GGA-PBE run on PdNi3Ge2Si2 [Pm] finished: density ρ = 7.315 g/cm3, average nearest-neighbour interatomic distance = 2.349 Å, a = 5.392 Å, cell length b = 3.451 Å, c-axis lattice parameter = 5.905 Å, β angle of the conventional unit cell = 90.53 deg